Relaxed structures from a DFT study of Cu on Ga's site at the Ga core of the Lomer edge dislocation in GaAs (F-43m)

They can include metastable forms and reference structures, such as a clean host or a free molecule. Learned potentials proposed many of the starting structures, and made any amorphous part.

The defect in the dipole's cell (As280CuGa279, charge +2), relaxed in r2SCAN:
560
Lattice="19.9079 -20.1493 -2.0116 19.9108 20.1493 1.9971 0 0 16.0337" pbc="T T T"
Ga 19.95 -18.014 -0.01
As 22.041 -16.574 -0.013
As 18.071 -16.52 -0.014
Ga 20.45 -12.264 -0.016
Ga 24.438 -12.296 -0.014
Ga 16.56 -12.156 -0.017
Ga 12.635 -11.976 -0.009
As 26.515 -10.892 -0.011
As 18.541 -10.763 -0.015
As 22.459 -10.823 -0.014
As 10.617 -10.666 -0.007
As 14.649 -10.685 -0.015
Ga 8.61 -6.664 -0.004
Ga 12.601 -6.675 -0.009
Ga 16.511 -6.564 -0.012
Ga 20.382 -6.483 -0.011
Ga 24.387 -6.476 -0.011
Ga 28.473 -6.384 -0.011
Ga 32.582 -6.382 -0.011
As 10.614 -5.366 -0.004
As 6.705 -5.214 -0.001
As 14.511 -5.224 -0.009
As 18.367 -5.038 -0.01
As 22.327 -5.03 -0.01
As 26.361 -4.979 -0.011
As 34.686 -4.978 -0.012
As 30.525 -4.858 -0.011
Ga 9.381 -1.237 -0.001
Ga 11.816 -1.243 -0.002
Ga 1.524 -0.792 -0.019
Ga 5.531 -0.809 0
Ga 15.674 -0.822 -0.007
Ga 19.698 -0.743 -0.009
Ga 23.737 -0.7 -0.01
Ga 37.316 -0.705 -0.021
Ga 27.825 -0.622 -0.011
Ga 33.227 -0.623 -0.013
As 19.542 -19.404 1.994
Ga 22.263 -15.153 1.992
Ga 18.295 -15.104 1.992
As 20.331 -13.683 1.991
As 24.349 -13.747 1.992
As 16.479 -13.523 1.993
Ga 18.544 -9.37 1.992
Ga 22.464 -9.379 1.992
Ga 26.506 -9.403 1.993
Ga 10.613 -9.324 1.997
Ga 14.643 -9.341 1.993
As 8.603 -8.007 2.001
As 12.635 -8.02 1.994
As 16.589 -7.936 1.993
As 20.48 -7.907 1.993
As 24.469 -7.936 1.993
As 28.513 -7.881 1.993
Ga 10.595 -4.033 1.999
Ga 6.817 -3.855 2.005
Ga 14.383 -3.862 1.993
Ga 18.167 -3.627 1.994
Ga 22.14 -3.6 1.994
Ga 26.229 -3.524 1.993
Ga 34.825 -3.523 1.992
Ga 30.53 -3.366 1.993
As 8.776 -2.518 1.999
As 12.432 -2.52 2.002
As 5.098 -2.208 2.003
As 16.115 -2.213 1.997
As 20.055 -2.147 1.996
As 24.065 -2.118 1.995
As 36.981 -2.118 1.989
As 28.227 -2.023 1.994
As 32.823 -2.024 1.992
Ga 8.177 1.907 2.001
Ga 13.028 1.905 2.002
Ga 4.049 2.083 1.991
Ga 17.171 2.093 2
Ga 21.192 2.145 1.997
Ga 25.132 2.207 1.996
Ga 35.918 2.201 1.987
Ga 28.792 2.685 1.992
Ga 32.257 2.685 1.993
As 10.614 3.102 2.002
As 6.237 3.461 1.998
As 14.986 3.453 2.005
As 19.097 3.578 2.002
As 23.071 3.64 1.999
As 26.77 3.94 1.994
As 34.28 3.935 1.99
As 30.524 4.285 1.993
Ga 8.607 7.715 2.002
Ga 12.633 7.717 2.001
Ga 16.701 7.86 2.002
Ga 20.691 7.899 2.001
Ga 24.586 8.015 1.996
Ga 28.506 8.181 1.992
As 10.619 9.24 2.002
As 14.628 9.262 2
As 18.68 9.333 2.002
As 22.601 9.401 1.999
As 26.499 9.485 1.995
Ga 24.607 13.611 1.99
Ga 16.755 13.679 2.002
Ga 20.752 13.685 2
As 18.802 15.124 1.999
As 22.753 15.146 1.984
Ga 19.948 -18.011 3.997
As 22.041 -16.572 3.997
As 18.07 -16.518 3.998
Ga 20.449 -12.264 3.999
Ga 24.438 -12.296 3.999
Ga 16.559 -12.154 4.004
Ga 12.633 -11.975 4.003
As 26.515 -10.892 3.997
As 18.54 -10.762 3.999
As 22.459 -10.823 3.998
As 10.616 -10.664 4.004
As 14.647 -10.683 4.002
Ga 8.613 -6.665 4.005
Ga 12.603 -6.676 3.998
Ga 16.511 -6.565 3.996
Ga 20.382 -6.483 3.998
Ga 24.387 -6.476 3.997
Ga 28.473 -6.384 3.997
Ga 32.581 -6.383 3.997
As 10.617 -5.366 4.003
As 6.71 -5.218 4.01
As 14.512 -5.224 3.998
As 18.367 -5.038 3.998
As 22.327 -5.031 3.998
As 26.361 -4.979 3.997
As 34.686 -4.978 3.996
As 30.525 -4.858 3.997
Ga 9.381 -1.239 4.003
Ga 11.816 -1.244 4.004
Ga 5.532 -0.821 4.009
Ga 15.675 -0.823 4
Ga 1.527 -0.744 4.01
Ga 19.698 -0.744 4
Ga 23.736 -0.7 3.999
Ga 37.314 -0.702 3.994
Ga 27.825 -0.622 3.998
Ga 33.227 -0.622 3.995
As 7.736 0.525 4.005
As 13.481 0.517 4.008
As 3.662 0.697 4.007
As 17.559 0.69 4.005
As 21.592 0.746 4.001
As 25.627 0.821 4
As 35.422 0.818 3.993
As 29.281 1.349 3.996
As 31.767 1.348 3.997
Ga 10.617 4.632 4.005
Ga 6.405 4.901 4.005
Ga 14.82 4.902 4.007
Ga 18.876 5.003 4.005
Ga 22.847 5.055 4.002
Ga 26.678 5.312 3.998
Ga 34.372 5.306 3.994
Ga 30.523 5.585 3.997
As 8.583 6.207 4.005
As 12.649 6.208 4.005
As 16.789 6.402 4.008
As 20.81 6.474 4.006
As 24.664 6.639 4.001
As 32.535 6.843 3.995
As 28.513 6.85 3.999
Ga 10.62 10.744 4.005
Ga 14.637 10.75 4.006
Ga 18.674 10.781 4.006
Ga 22.593 10.795 4.004
Ga 26.494 10.834 3.996
As 16.667 12.215 4.005
As 24.543 12.234 3.998
As 12.629 12.27 4.005
As 20.657 12.254 4.004
Ga 18.996 16.548 4.005
Ga 22.955 16.531 4.005
As 21.069 18.002 4.013
As 19.549 -19.413 5.994
Ga 22.265 -15.162 6.009
Ga 18.306 -15.124 6.013
As 20.334 -13.689 6.005
As 24.351 -13.75 6.002
As 16.488 -13.535 6.012
Ga 18.544 -9.366 6.002
Ga 22.465 -9.377 6.002
Ga 26.506 -9.402 6.002
Ga 10.612 -9.323 6.008
Ga 14.639 -9.334 6.004
As 8.602 -8.005 6.012
As 12.631 -8.015 6.005
As 16.588 -7.934 6.002
As 20.481 -7.905 6.002
As 24.47 -7.936 6.002
As 28.513 -7.881 6.002
Ga 10.594 -4.034 6.005
Ga 6.818 -3.855 6.014
Ga 14.383 -3.862 6.001
Ga 18.167 -3.627 6.002
Ga 22.141 -3.6 6.002
Ga 26.229 -3.524 6.002
Ga 34.825 -3.523 6.001
Ga 30.53 -3.366 6.001
As 8.776 -2.516 6.007
As 12.431 -2.52 6.01
As 5.099 -2.207 6.016
As 16.115 -2.213 6.005
As 20.055 -2.148 6.004
As 24.065 -2.118 6.003
As 36.98 -2.117 5.999
As 28.227 -2.024 6.002
As 32.823 -2.024 6
Ga 8.178 1.907 6.009
Ga 13.029 1.903 6.01
Ga 4.049 2.084 6.022
Ga 17.171 2.093 6.008
Ga 21.192 2.144 6.005
Ga 25.132 2.207 6.004
Ga 35.919 2.202 5.998
Ga 28.792 2.686 6.001
Ga 32.257 2.685 6.001
As 10.615 3.102 6.009
As 6.237 3.461 6.01
As 14.986 3.453 6.013
As 19.097 3.578 6.01
As 23.07 3.64 6.007
As 26.77 3.94 6.002
As 34.28 3.935 5.998
As 30.524 4.285 6
Ga 8.606 7.714 6.008
Ga 12.632 7.715 6.009
Ga 16.701 7.86 6.011
Ga 20.691 7.899 6.01
Ga 24.587 8.016 6.005
Ga 28.503 8.185 6.002
As 10.618 9.239 6.008
As 14.626 9.259 6.01
As 18.681 9.333 6.012
As 22.602 9.402 6.01
As 26.496 9.492 6.006
Ga 24.62 13.593 6.01
Ga 16.752 13.674 6.009
Ga 20.753 13.675 6.01
As 18.804 15.119 6.009
As 22.766 15.117 6.012
Ga 19.98 -18.068 8.024
As 18.09 -16.556 8.021
As 22.054 -16.594 8.008
Ga 20.449 -12.263 8.007
Ga 24.439 -12.297 8.008
Ga 16.558 -12.151 8.009
Ga 12.634 -11.975 8.011
As 26.515 -10.892 8.006
As 18.54 -10.76 8.007
As 22.46 -10.823 8.006
As 10.616 -10.665 8.012
As 14.646 -10.681 8.009
Ga 8.609 -6.664 8.016
Ga 12.599 -6.672 8.008
Ga 16.51 -6.563 8.005
Ga 20.382 -6.482 8.006
Ga 24.388 -6.476 8.006
Ga 28.473 -6.384 8.006
Ga 32.581 -6.382 8.005
As 10.612 -5.362 8.012
As 6.705 -5.211 8.022
As 14.511 -5.223 8.007
As 18.367 -5.037 8.007
As 22.327 -5.03 8.007
As 26.361 -4.979 8.006
As 34.686 -4.978 8.005
As 30.525 -4.858 8.005
Ga 9.381 -1.237 8.011
Ga 11.817 -1.246 8.012
Ga 1.523 -0.785 8.038
Ga 5.532 -0.808 8.018
Ga 15.675 -0.823 8.009
Ga 19.698 -0.744 8.008
Ga 23.737 -0.7 8.007
Ga 37.316 -0.704 8.008
Ga 27.825 -0.622 8.006
Ga 33.227 -0.623 8.004
As 7.74 0.53 8.015
As 13.481 0.516 8.017
As 3.652 0.699 8.032
As 17.56 0.69 8.013
As 21.593 0.746 8.01
As 25.627 0.821 8.008
As 35.422 0.816 8.001
As 29.281 1.348 8.004
As 31.768 1.347 8.004
Ga 10.62 4.635 8.012
Ga 6.415 4.908 8.013
Ga 14.821 4.902 8.015
Ga 18.877 5.003 8.014
Ga 22.848 5.055 8.011
Ga 26.679 5.311 8.007
Ga 34.375 5.303 8.004
Ga 30.525 5.583 8.005
As 8.589 6.212 8.011
As 12.652 6.21 8.014
As 16.79 6.402 8.017
As 20.811 6.474 8.015
As 24.665 6.639 8.01
As 28.516 6.849 8.006
As 32.538 6.841 8.004
Ga 10.619 10.744 8.013
Ga 14.637 10.75 8.013
Ga 18.675 10.781 8.016
Ga 22.593 10.795 8.015
Ga 26.493 10.835 8.015
As 16.667 12.216 8.014
As 24.543 12.237 8.024
As 12.628 12.269 8.013
As 20.657 12.255 8.018
Ga 18.997 16.549 8.012
Ga 22.957 16.533 8.018
As 21.069 18.004 8.002
As 19.614 -19.516 10.005
Ga 22.262 -15.168 10.009
Ga 18.304 -15.12 10.01
As 24.35 -13.753 10.009
As 20.335 -13.688 10.009
As 16.486 -13.533 10.011
Ga 18.543 -9.365 10.01
Ga 22.465 -9.377 10.009
Ga 26.508 -9.402 10.01
Ga 10.612 -9.323 10.016
Ga 14.639 -9.333 10.011
As 8.601 -8.006 10.019
As 12.63 -8.014 10.013
As 16.588 -7.932 10.01
As 20.481 -7.904 10.01
As 24.47 -7.936 10.01
As 28.514 -7.88 10.01
Ga 10.589 -4.034 10.015
Ga 6.816 -3.852 10.027
Ga 14.383 -3.861 10.009
Ga 18.167 -3.626 10.011
Ga 22.14 -3.6 10.011
Ga 26.229 -3.524 10.01
Ga 34.829 -3.522 10.008
Ga 30.531 -3.365 10.01
As 8.774 -2.51 10.017
As 12.428 -2.522 10.019
As 5.104 -2.186 10.032
As 16.115 -2.212 10.015
As 20.055 -2.147 10.013
As 24.065 -2.118 10.011
As 36.983 -2.127 10.006
As 28.227 -2.024 10.01
As 32.823 -2.026 10.008
Ga 8.193 1.917 10.017
Ga 13.03 1.904 10.018
Ga 17.172 2.093 10.016
Ga 21.193 2.144 10.013
Ga 25.133 2.207 10.012
Ga 35.922 2.192 10.009
Ga 28.795 2.685 10.009
Ga 32.26 2.682 10.009
As 10.622 3.106 10.017
As 6.257 3.472 10.014
As 14.987 3.453 10.021
As 19.098 3.578 10.019
As 23.072 3.64 10.015
As 26.772 3.939 10.011
As 34.286 3.93 10.008
As 30.528 4.284 10.009
Ga 8.608 7.716 10.017
Ga 12.633 7.717 10.018
Ga 16.701 7.86 10.02
Ga 20.691 7.898 10.019
Ga 24.586 8.015 10.014
Ga 28.506 8.18 10.011
As 10.62 9.241 10.017
As 14.628 9.262 10.02
As 18.681 9.333 10.022
As 22.601 9.4 10.02
As 26.499 9.484 10.016
Ga 24.607 13.614 10.032
Ga 16.756 13.679 10.017
Ga 20.753 13.687 10.021
As 18.803 15.126 10.018
As 22.752 15.153 10.043
Ga 4.089 2.076 10.06
Ga 19.986 -18.075 11.996
As 18.094 -16.562 11.994
As 22.055 -16.596 12.008
Ga 20.449 -12.263 12.011
Ga 24.439 -12.297 12.011
Ga 16.558 -12.151 12.013
Ga 12.635 -11.975 12.018
As 26.515 -10.892 12.014
As 18.54 -10.76 12.013
As 22.46 -10.823 12.012
As 10.616 -10.666 12.019
As 14.646 -10.681 12.014
Ga 8.611 -6.665 12.023
Ga 12.6 -6.671 12.016
Ga 16.51 -6.562 12.013
Ga 20.382 -6.481 12.014
Ga 24.388 -6.476 12.014
Ga 28.475 -6.383 12.014
Ga 32.585 -6.38 12.014
As 10.611 -5.362 12.021
As 6.705 -5.213 12.028
As 14.511 -5.222 12.016
As 18.367 -5.037 12.015
As 22.327 -5.03 12.015
As 26.362 -4.978 12.014
As 34.689 -4.975 12.014
As 30.527 -4.858 12.014
Ga 11.82 -1.25 12.024
Ga 9.38 -1.242 12.024
Ga 5.534 -0.774 12.029
Ga 15.674 -0.822 12.018
Cu 1.633 -0.712 12.027
Ga 19.697 -0.743 12.017
Ga 23.737 -0.7 12.016
Ga 37.34 -0.713 12.01
Ga 27.826 -0.623 12.015
Ga 33.232 -0.626 12.012
As 7.755 0.54 12.023
As 13.479 0.517 12.025
As 3.612 0.693 12.023
As 17.559 0.691 12.021
As 21.593 0.746 12.018
As 25.628 0.821 12.016
As 35.434 0.805 12.01
As 29.284 1.347 12.013
As 31.772 1.345 12.013
Ga 10.621 4.636 12.023
Ga 6.418 4.907 12.021
Ga 14.822 4.902 12.024
Ga 18.877 5.003 12.022
Ga 22.848 5.054 12.019
Ga 26.679 5.31 12.015
Ga 34.375 5.302 12.011
Ga 30.527 5.581 12.013
As 8.591 6.214 12.022
As 12.653 6.21 12.023
As 16.79 6.402 12.025
As 20.81 6.473 12.024
As 24.665 6.638 12.018
As 28.517 6.846 12.015
As 32.538 6.84 12.011
Ga 10.621 10.745 12.022
Ga 14.641 10.756 12.023
Ga 18.675 10.785 12.024
Ga 22.589 10.797 12.023
Ga 26.494 10.832 12.019
As 16.671 12.224 12.025
As 24.543 12.232 12.026
As 12.63 12.271 12.022
As 20.656 12.26 12.026
Ga 19.042 16.582 12.005
Ga 22.932 16.605 12.051
As 21.035 18.103 12.095
As 19.552 -19.418 14.026
Ga 22.267 -15.164 14.009
Ga 18.309 -15.128 14.004
As 20.335 -13.69 14.011
As 24.351 -13.75 14.015
As 16.489 -13.538 14.009
Ga 18.544 -9.366 14.016
Ga 22.465 -9.377 14.016
Ga 26.507 -9.402 14.018
Ga 10.613 -9.323 14.023
Ga 14.64 -9.334 14.018
As 8.601 -8.007 14.027
As 12.631 -8.015 14.019
As 16.589 -7.933 14.018
As 20.481 -7.905 14.018
As 24.47 -7.936 14.018
As 28.514 -7.88 14.018
Ga 10.591 -4.034 14.025
Ga 6.814 -3.851 14.029
Ga 14.384 -3.861 14.019
Ga 18.167 -3.626 14.019
Ga 22.14 -3.6 14.019
Ga 26.229 -3.524 14.019
Ga 34.83 -3.521 14.018
Ga 30.532 -3.365 14.018
As 8.773 -2.513 14.027
As 12.429 -2.522 14.033
As 5.101 -2.188 14.023
As 16.115 -2.212 14.023
As 20.055 -2.147 14.021
As 24.065 -2.118 14.02
As 36.985 -2.128 14.015
As 28.227 -2.023 14.019
As 32.824 -2.026 14.017
Ga 8.194 1.917 14.028
Ga 13.03 1.905 14.028
Ga 4.092 2.074 13.988
Ga 17.172 2.093 14.024
Ga 21.193 2.144 14.022
Ga 25.133 2.206 14.021
Ga 35.923 2.191 14.01
Ga 28.795 2.684 14.017
Ga 32.261 2.681 14.017
As 10.622 3.107 14.029
As 6.258 3.472 14.028
As 14.987 3.453 14.03
As 19.098 3.578 14.027
As 23.072 3.639 14.024
As 26.772 3.939 14.019
As 34.287 3.929 14.014
As 30.528 4.282 14.017
Ga 8.608 7.716 14.027
Ga 12.634 7.718 14.027
Ga 16.702 7.861 14.028
Ga 20.69 7.899 14.027
Ga 24.586 8.015 14.022
Ga 28.506 8.18 14.018
As 10.62 9.241 14.027
As 14.628 9.262 14.027
As 18.681 9.334 14.028
As 22.601 9.4 14.026
As 26.499 9.484 14.022
Ga 24.608 13.61 14.027
Ga 16.771 13.695 14.026
Ga 20.747 13.696 14.027
As 22.756 15.148 14.029
As 18.813 15.154 14.026
As 7.739 0.53 16.029
As 13.481 0.518 16.034
As 3.652 0.697 16.015
As 17.559 0.691 16.03
As 21.592 0.746 16.027
As 25.627 0.821 16.025
As 35.422 0.815 16.019
As 29.281 1.349 16.022
As 31.768 1.347 16.023
Ga 10.62 4.635 16.033
Ga 6.415 4.907 16.031
Ga 14.821 4.902 16.032
Ga 18.876 5.003 16.03
Ga 22.847 5.054 16.027
Ga 26.679 5.31 16.023
Ga 34.376 5.301 16.018
Ga 30.527 5.581 16.021
As 8.589 6.212 16.033
As 12.652 6.21 16.032
As 16.79 6.402 16.033
As 20.81 6.474 16.031
As 24.665 6.638 16.026
As 28.517 6.846 16.022
As 32.539 6.84 16.018
Ga 10.621 10.745 16.031
Ga 14.641 10.756 16.03
Ga 18.675 10.785 16.032
Ga 22.589 10.797 16.029
Ga 26.494 10.832 16.024
As 16.671 12.223 16.027
As 24.543 12.232 16.027
As 12.63 12.271 16.03
As 20.656 12.259 16.028
Ga 19.045 16.581 16.047
Ga 22.929 16.6 16.012
As 21.037 18.098 15.95
